CdAlBiTe (#160) was studied in r²SCAN+rVV10, where its valence-band hole effective mass within the ab plane equals 0.26 mₑ and its hole effective mass along c equals 1.3 mₑ.
CsRbTiO3 (#15) was studied in r2SCAN meta-GGA, where its effective mass of holes at an angle of 13° to [10−1] equals 0.88 mₑ and its effective mass of holes at an angle of 4° to [101] equals 3.7 mₑ.
Within r2SCAN meta-GGA, AgF (#187) is found to have a valence-band hole effective mass within the ab plane of 4.9 mₑ and a hole effective mass along c of 1.5 mₑ.
Within r²SCAN+U, SrMnTi(PO4)3 (Cc) is found to have a m* of holes at 8° from the normal to (100) of 1.7 mₑ, an effective hole mass along a direction tilted 8° from the c axis of 2.3 mₑ and a hole effective mass along the b axis of 3.1 mₑ.
K2VO2F3 (#62) was studied in r2SCAN meta-GGA, where its hole effective mass along the b axis equals 1.8 mₑ and its effective hole mass parallel to a equals 34 mₑ.
Within r2SCAN meta-GGA, GdPdSbO6 (#149) is found to have a valence-band hole effective mass within the ab plane of 5.2 mₑ and a hole effective mass along c of 2.1 mₑ.
CsPb2MnCl8 (#2) was studied in r²SCAN+U+rVV10, where its effective mass of holes at an angle of 10° to [01−1] equals 10 mₑ.
Within r2SCAN meta-GGA, In4Sb2S9 (#165) is found to have a valence-band hole effective mass within the ab plane of 2.4 mₑ and a hole effective mass along c of 0.62 mₑ.